* CaWP2 (P63/mmc): HSE06 calculated band gap 0.00 eV
* KIn(SeO4)2 (R-3): HSE06 calculated band gap 4.92 eV
* ordered Sn<sub>0.5</sub>Ge<sub>0.5</sub>F<sub>2</sub> (C2): HSE06 calculated band gap 4.69 eV
* CuAl<sub>5</sub>Se<sub>8</sub> (F-43m): DD-r²SCANH with spin-orbit coupling calculated band gap 1.90 eV
* Li<sub>2</sub>GeSiO<sub>5</sub> (P1): HSE06 calculated band gap 5.67 eV
* Li<sub>2</sub>Cu<sub>2</sub>ZrS<sub>4</sub> (C2/m): HSE06 calculated band gap 0.96 eV
* SrPb4Be16Ti4O29 (Cm): HSE06 calculated band gap 3.25 eV
* CsScO2 (R3m): r2SCAN calculated band gap 2.95 eV